Simulation summary

When BaTiO$_{3}$ (perovskite, 8 f.u. cell, 6 Ca in place of Ba) (one special quasirandom structure, stress-free geometry, space group P42mc, pseudocubic a ≤ b ≤ c, mechanically clamped single domain at 0 K) is calculated with r²SCAN+rVV10 with PBEsol's Born charges and ε∞ (remark: this method missed its lab check; the perovskite cell's tilts and polarity may come from its cation order; the cell is polar, so this may be a frozen ferroelectric's response), the ε$_{r}$ along b between E = −1 and +1 MV/cm is 151, the induced dipole moment per unit volume along b in a 1 MV/cm field is 13.28 μC/cm² and the energy stored per unit volume in a 1 MV/cm field parallel to b is 5.74 J/cm³. When perovskite-type LaScO$_{3}$ (film orientation (110), biaxial strain +2%, space group Pnma (No. 62), pseudocubic frame with a ≤ b, single domain, temperature 0 K, constant strain) is calculated with PBEsol (remark: not checked against measurements), the effective out-of-plane k value over ±1 MV/cm is 32.8, the P(1 MV/cm) − P(0) along the film normal is 2.82 μC/cm² and the out-of-plane W$_{st}$ at 1 MV/cm is 1.40 J/cm³. When rutile-type TiO$_{2}$ with 1 Y and 1 V substituted on the Ti sublattice per 8-formula-unit cell (most stable configuration found, fully relaxed cell, monoclinic Cm, parent rutile axes with a ≤ b, monodomain, constant strain, T = 0 K) is calculated with r²SCAN+rVV10 with PBEsol's Born charges and ε∞ (remark: this method missed its lab check; functionals give different forms of the rutile cell; the cell is polar, so this may be a frozen ferroelectric's response; undoped rutile TiO2 comes out much too soft), the c-axis large-signal dielectric constant κ for a ±1 MV/cm field swing is 75.5, the induced polarization at 1 MV/cm in the stiffer direction along the c axis is 6.59 μC/cm², the energy-storage density W at E = 1 MV/cm (E ∥ c, stiffer polarity) is 3.27 J/cm³, the polarization change ΔP from 0 to 1 MV/cm along the softer of the ±c directions is 6.61 μC/cm² and the U$_{stored}$ (E = 1 MV/cm, E ∥ c, softer polarity) is 3.29 J/cm³. We ran LDA on anatase TiO2 with 1 Ca for Ti and 2 interstitial H in 8 formula units (lowest arrangement found, stress-free, space group P1, the ideal anatase cell's axes a ≤ b, single domain at 0 K and fixed strain) (remark: the same calculation in r2SCAN+rVV10 missed its lab check) and found that its ε$_{r}$ along b between E = −1 and +1 MV/cm is 34.4, its ΔP$_{b}$ at 1 MV/cm (stiffer polarity) is 2.96 μC/cm², its stored energy density at 1 MV/cm along the b axis for the stiffer field polarity is 1.47 J/cm³, its ΔP$_{b}$ from 0 to 1 MV/cm (E ∥ b, softer sense) is 2.96 μC/cm² and its stored energy density at 1 MV/cm along the b axis for the softer field polarity is 1.48 J/cm³. We ran r²SCAN+rVV10 with PBEsol's Born charges and ε∞ on nonstoichiometric perovskite SrHfO$_{3}$ missing 1 Hf and 2 O per 8-formula-unit supercell (0 K clamped monodomain response, lowest-energy atomic arrangement found, zero-stress geometry in P1, axes a$_{pc}$ ≤ b$_{pc}$ ≤ c$_{pc}$) (remark: not checked against measurements) and found that its ε$_{r}$ along b between E = −1 and +1 MV/cm is 24.5, its ΔP$_{b}$ at 1 MV/cm (stiffer polarity) is 2.06 μC/cm², its stored energy density at 1 MV/cm along the b axis for the stiffer field polarity is 1.02 J/cm³, its ΔP$_{b}$ from 0 to 1 MV/cm (E ∥ b, softer sense) is 2.09 μC/cm² and its stored energy density at 1 MV/cm along the b axis for the softer field polarity is 1.05 J/cm³. When TiO$_{2}$:Al,F (rutile, 1 Al_Ti + 1 F_O in 8 f.u.) (lowest in energy of the configurations sampled, (110) film fully strained on RuO$_{2}$, Cm structure, undistorted rutile axes a ≤ b, monodomain at 0 K with strain held fixed) is calculated with LDA (remark: the same calculation in r2SCAN+rVV10 missed its lab check; the cell is polar, so this may be a frozen ferroelectric's response; undoped rutile TiO2 comes out much too soft), the effective out-of-plane k value over ±1 MV/cm is 139, the induced polarization along the film normal at E = 1 MV/cm (stiffer bias polarity) is 9.55 μC/cm² and the out-of-plane W$_{st}$ at 1 MV/cm (stiffer field polarity) is 4.39 J/cm³. We ran r²SCAN+rVV10 with PBEsol's Born charges and ε∞ on perovskite-type NdScO$_{3}$ (Pnma, relaxed to zero stress, pseudocubic a ≤ b ≤ c, monodomain, T = 0 K, strain held fixed) (remark: not checked against measurements) and found that its effective dielectric constant along the a axis over a ±1 MV/cm field range is 23.8, its induced polarization P$_{ind}$ (1 MV/cm, E ∥ a) is 2.02 μC/cm² and its energy storage density at 1 MV/cm along the a axis is 1.00 J/cm³. We ran r²SCAN+rVV10 with PBEsol's Born charges and ε∞ on Ruddlesden-Popper Sr2HfO4 ((001) film at +2% biaxial strain, space group P42/ncm, the ideal Ruddlesden-Popper cell's axes a ≤ b, single domain at 0 K and fixed strain) (remark: not checked against measurements) and found that its effective out-of-plane k value over ±1 MV/cm is 12.9, its P(1 MV/cm) − P(0) along the film normal is 1.05 μC/cm² and its out-of-plane W$_{st}$ at 1 MV/cm is 0.53 J/cm³. When an anatase TiO$_{2}$ supercell of 24 formula units with 2 Ti replaced by La and 1 O vacancy (lowest arrangement found, stress-free, space group Pmm2, the ideal anatase cell's axes a ≤ b, single domain at 0 K and fixed strain) is calculated with LDA (remark: the same calculation in r2SCAN+rVV10 missed its lab check; the anatase cell is partly reconstructed; the cell is polar, so this may be a frozen ferroelectric's response), the effective dielectric constant along the a axis over a ±1 MV/cm field range is 53.7, the induced polarization P$_{ind}$ (1 MV/cm, E ∥ a) is 4.66 μC/cm² and the energy storage density at 1 MV/cm along the a axis is 2.33 J/cm³. When rock-salt MgO with 1 Be for Mg in 16 formula units ((001) film at -2% biaxial strain, space group Cm, pseudocubic axes a ≤ b, single domain at 0 K and fixed strain) is calculated with r²SCAN+rVV10 with PBEsol's Born charges and ε∞ (remark: not checked against measurements; r2SCAN+rVV10 misses the rise in permittivity seen in real (Be,Mg)O films), the effective out-of-plane k value over ±1 MV/cm is 11.9, the P(1 MV/cm) − P(0) along the film normal is 0.96 μC/cm² and the out-of-plane W$_{st}$ at 1 MV/cm is 0.48 J/cm³. We ran r²SCAN+rVV10 with PBEsol's Born charges and ε∞ on perovskite CaTiO$_{3}$ with 1 Ti substituting for Ca and 1 Ca vacancy per 8 formula units (lowest arrangement found, stress-free, space group Pmm2, pseudocubic axes a ≤ b ≤ c, single domain at 0 K and fixed strain) (remark: this method missed its lab check; the cell is polar, so this may be a frozen ferroelectric's response; r2SCAN+rVV10 overestimates undoped CaTiO3's permittivity) and found that its effective dielectric constant along the a axis over a ±1 MV/cm field range is 95.9, its induced polarization P$_{ind}$ (1 MV/cm, E ∥ a) is 8.41 μC/cm² and its energy storage density at 1 MV/cm along the a axis is 3.99 J/cm³. When RP-phase Sr$_{3}$Ti$_{2}$O$_{7}$ with 4 Pb_Sr per 2 f.u. (lowest arrangement found, stress-free, space group P-1, the ideal Ruddlesden-Popper cell's axes a ≤ b, single domain at 0 K and fixed strain) is calculated with LDA (remark: the same calculation in r2SCAN+rVV10 missed its lab check; functionals give different space groups), the c-axis large-signal dielectric constant κ for a ±1 MV/cm field swing is 99.7, the induced polarization along c at 1 MV/cm is 8.74 μC/cm² and the stored energy density ∫E dP from 0 to 1 MV/cm along c is 4.23 J/cm³.